Computed values

NaBi2NbO6 (010) surface [P2_1/c], d_slab = 9.1 Å by HSE06 → computed band gap 3.3 eV
ZnGeSbP [I2_12_12_1] by HSE06 → computed band gap 0.8 eV
LiZnCl3 [Cmc2_1], isolated sheet, layer count 1 by HSE06+D3(BJ) → computed band gap 6.3 eV
Co2Al3 (10-11) surface [R-3m], d_slab = 9.4 Å by HSE12 → computed band gap 0.0 eV
Y2NiP [Amm2] by HSE06 → computed band gap 0.0 eV
PdNb2S3Se3 [Cm], isolated sheet, layer count 1 by rev-vdW-DF2 → computed band gap 0.0 eV
PdRh3Ni [Cm] by PBEsol+DMFT → computed band gap 0.0 eV
Zr3NbS8 [R-3m], isolated sheet, N = 2 layers by v2-sregTM → computed band gap 0.0 eV
V5MoMn4 (110) surface [P4/mmm], d_slab = 8.1 Å by HISS → computed band gap 0.0 eV
trirutile-type NiTa2O6 (100) surface, d_slab = 7.1 Å by HSE06 → computed band gap 3.9 eV
Sc5Sb4S [I4/mmm], (110) surface, 11.4 Å film by HSE06 → computed band gap 0.0 eV
Ga6P5Sb (010) surface [Cm], d_slab = 11.7 Å by HISS → computed band gap 1.3 eV
TiNbVIr (110) surface [F-43m], d_slab = 13.1 Å by PBEsol → computed band gap 0.0 eV
Ca2PtAs2, (001) slab, around 10 Å in thickness, indices relative to the ordered structure's axes, outermost As exchanged for Sb by r2SCAN → computed band gap 0.0 eV
Ni2As (111) surface [Fm-3m], d_slab = 15.6 Å by HSEsol → computed band gap 0.0 eV
BaSr3Mg2S4Br4 [Amm2] by DD-RSH-CAM → computed band gap 4.3 eV
ScRhAu2 [I4/mmm] by PBEsol+DMFT → computed band gap 0.0 eV
MgZrN2 [Pnma] by PBEsol → computed band gap 1.3 eV
orthorhombic BaGeO3 (100) surface, d_slab = 4.6 Å by HSE12 → computed band gap 5.9 eV
Al2Nb2C3 [C2/m] by rVV10 → computed band gap 0.0 eV
TiPt3 [I4/mmm], (100) surface, 5.8 Å film by HISS → computed band gap 0.0 eV
Au3Ag2 (110) surface [P4/m], d_slab = 13.5 Å by HSE06 → computed band gap 0.0 eV
ordered Fe3Si0.75Ge0.25 [Pm-3m] by PBEsol → computed band gap 0.0 eV
TiPtCuAl [F-43m] by optB88-vdW → computed band gap 0.0 eV
RuWO5 (100) surface [Pmma], d_slab = 9.6 Å by mBEEF → computed band gap 0.0 eV
Ba2TaAs3 [Cmcm] by HISS → computed band gap 0.0 eV
GaAl3PSb3 [R3m], (11-20) surface, 10.6 Å film by LDA → computed band gap 0.6 eV
Sr2CuO2ClI (100) surface [I4mm], d_slab = 7.9 Å by BEEF-vdW → computed band gap 0.0 eV
Co2CuSn4 [R-3m] by vdW-DF3-opt1 → computed band gap 0.0 eV
TaW2Mo [Fm-3m], (110) surface, 9.0 Å film by HSE03+SOC → computed band gap 0.0 eV
ScNb2O6 (001) surface [P2_1/c], d_slab = 11.3 Å by HSE06 → computed band gap 1.7 eV
Rb2NaMnO4 (010) surface [P2_1/m], d_slab = 11.9 Å by HSEsol → computed band gap 3.3 eV